compound	case	theory	remark	result
a-Si3N4 surface bearing 4.3 NH2 groups and 4.3 NH groups per nm²	reaction N-H* + Ru(EtCp)(dmpd) → N-Ru(EtCp)* + Hdmpd (Ru(EtCp)(dmpd) = (2,4-dimethylpentadienyl)(ethylcyclopentadienyl)ruthenium) at a full inhibitor layer of acetic acid (bound by AcOH + NH2* → C2H3O2* + NH3; 4.3 per nm²), A = 1.16 nm², P = 10 Pa	transition-state theory on r2SCAN+rVV10	not checked against measurements; from a constrained structure, not a true saddle; its edge-sharing tetrahedra may be unusually reactive; one patch of a glass that a learned potential made; the slab has a lower form; with estimated vibrations	Arrhenius activation energy of the reaction from the adsorbed state at 250 °C 2.90 eV; log10 of the frequency factor for reaction of the adsorbed molecule in s⁻¹ at 250 °C 14.3; log10(k/s⁻¹) from the adsorbed state at 250 °C -13.7; log k_b (base 10, backward reaction, s⁻¹) at 250 °C 0.0; log10 of the reactive sticking probability at 250 °C -24.4
Cu(111) (clean surface)	reaction Ru(EtCp)2 → C14H17Ru* + H* (by C-H scission; Ru(EtCp)2 = bis(ethylcyclopentadienyl)ruthenium) at a full inhibitor layer of butylphosphonic acid (bound by BuPO3H2 → PC4H10O3* + ½ H2; 5.4 per nm²), A = 1.48 nm², P = 10 Pa	transition-state theory on optB88-vdW//r2SCAN+rVV10	not checked against measurements; a surface atom is drawn up, over an unknown barrier; from a constrained structure, not a true saddle; with estimated vibrations	Arrhenius activation energy of the reaction from the adsorbed state at 250 °C 3.14 eV; log10(k/s⁻¹) from the adsorbed state at 250 °C -16.4; log10 of the reactive sticking probability at 250 °C -27.9
OH-terminated amorphous HfO2 (6.7 OH nm⁻²)	reaction O-H* + Hf(NMe2)4 → O-Hf(NMe2)3* + HNMe2 (Hf(NMe2)4 = tetrakis(dimethylamido)hafnium) at a full inhibitor layer of methoxytrimethylsilane (bound by SiMe3(OMe) + H* → SiC3H9* + CH4O; 2.5 per nm²), less one molecule per cell,, A = 1.19 nm², P = 10 Pa	transition-state theory on rev-vdW-DF2//r2SCAN+rVV10	not checked against measurements; from a constrained structure, not a true saddle; one patch of a glass that a learned potential made; with estimated vibrations	Arrhenius activation energy of the reaction from the adsorbed state at 250 °C 0.21 eV; log10(k/s⁻¹) from the adsorbed state at 250 °C 7.9; log k_b (base 10, backward reaction, s⁻¹) at 250 °C 11.3; log10 of the reactive sticking probability at 250 °C -4.3
OH-terminated amorphous Al2O3 (7.2 OH nm⁻²)	reaction OH* + CF3C2H4SH → C3H4F3S* + H2O, A = 1.11 nm², P = 10 Pa	transition-state theory on optB88-vdW//r2SCAN+rVV10	r2SCAN+rVV10 missed its lab check on sticking probabilities; a lower path may exist; one patch of a glass that a learned potential made; the slab has a lower form	Arrhenius activation energy of the reaction from the adsorbed state at 250 °C 0.97 eV; log10(k/s⁻¹) from the adsorbed state at 250 °C 2.7; log k_b (base 10, backward reaction, s⁻¹) at 250 °C 3.8; log10 of the reactive sticking probability at 250 °C -6.3
OH-terminated amorphous SiO2 (4.1 OH nm⁻²)	reaction O-H* + MoO2Cl2 → O-MoO2Cl* + HCl at a full inhibitor layer of CF3COOH (bound by CF3COOH + OH* → C2O2F3* + H2O; 3.4 per nm²), A = 1.45 nm², P = 10 Pa	transition-state theory on ωB97M-V//r2SCAN+rVV10	not checked against measurements; one patch of a glass that a learned potential made; the slab has a lower form; with estimated vibrations	Arrhenius activation energy of the reaction from the adsorbed state at 400 °C 1.32 eV; log10(k/s⁻¹) from the adsorbed state at 400 °C 1.7; log k_b (base 10, backward reaction, s⁻¹) at 400 °C 8.2; log10 of the reactive sticking probability at 400 °C -12.2
Mo(110) (clean surface)	reaction Mo(NtBu)2(NMe2)2 → Mo(NtBu)(NMe2)2* + NtBu* (Mo(NtBu)2(NMe2)2 = bis(tert-butylimido)bis(dimethylamido)molybdenum) at a full inhibitor layer of acetic acid (bound by AcOH → C2H3O* + O* + ½ H2; 3.9 per nm²), A = 1.54 nm², P = 10 Pa	transition-state theory on optB88-vdW//r2SCAN+rVV10	not checked against measurements; an unconfirmed saddle; the inhibitors move aside, over an unknown barrier; with estimated vibrations	Arrhenius activation energy of the reaction from the adsorbed state at 250 °C 1.53 eV; log10(k/s⁻¹) from the adsorbed state at 250 °C -5.3; log k_b (base 10, backward reaction, s⁻¹) at 250 °C -0.4; log10(forward TOF / s⁻¹) at 250 °C, without the back reaction -10.2
Ru(0001) (clean surface)	reaction BuCN → C5H8N* + H* (by C-H scission; BuCN = pentanenitrile), A = 1.01 nm², P = 10 Pa	transition-state theory on rev-vdW-DF2//r2SCAN+rVV10	this method missed its lab check on sticking probabilities	Arrhenius activation energy of the reaction from the adsorbed state at 250 °C 0.62 eV; log10(k/s⁻¹) from the adsorbed state at 250 °C 6.8; log k_b (base 10, backward reaction, s⁻¹) at 250 °C 8.1; log10 of the reactive sticking probability at 250 °C 0.0
bare W(110)	reaction Hf(NMe2)4 → C8H23HfN4* + H* (by C-H scission; Hf(NMe2)4 = tetrakis(dimethylamido)hafnium) at a full inhibitor layer of butanoic acid (bound by nPrCOOH → C4H7O* + O* + ½ H2; 4.0 per nm²), less one molecule per cell,, 1.48 nm² cell, gas at 10 Pa	transition-state theory on optB88-vdW//r2SCAN+rVV10	not checked against measurements; with estimated vibrations	Arrhenius activation energy of the reaction from the adsorbed state at 250 °C 0.29 eV; log10(k/s⁻¹) from the adsorbed state at 250 °C 5.7; log k_b (base 10, backward reaction, s⁻¹) at 250 °C 8.3; log10 of the reactive sticking probability at 250 °C -0.2
pristine (100) surface of TiN	reaction Ru(tmm)(CO)3 → Ru(tmm)(CO)2* + CO* (Ru(tmm)(CO)3 = tricarbonyl(trimethylenemethane)ruthenium) at a full inhibitor layer of pivalic acid (bound by tBuCOOH → C5H9O2* + ½ H2; 3.9 per nm²), A = 1.78 nm², P = 10 Pa	transition-state theory on r2SCAN+rVV10	not checked against measurements; from a constrained structure, not a true saddle; its electronic state is in doubt; the reference layer relaxed to a lower form; with estimated vibrations	Arrhenius activation energy of the reaction from the adsorbed state at 250 °C 5.75 eV; log10 of the frequency factor for reaction of the adsorbed molecule in s⁻¹ at 250 °C 11.3; log10(k/s⁻¹) from the adsorbed state at 250 °C -44.1
bare C54-TiSi2(001)	reaction Hf(NMe2)4 → C8H23HfN4* + H* (by C-H scission; Hf(NMe2)4 = tetrakis(dimethylamido)hafnium) at a full inhibitor layer of 3-hexyne (bound by hexyne → C6H9* + H*; 2.6 per nm²), 1.57 nm² cell, gas at 10 Pa	transition-state theory on optB88-vdW//r2SCAN+rVV10	not checked against measurements; the slab has a lower form; with estimated vibrations	Arrhenius activation energy of the reaction from the adsorbed state at 250 °C 1.58 eV; log10(k/s⁻¹) from the adsorbed state at 250 °C -7.1; log10 of the reactive sticking probability at 250 °C -19.2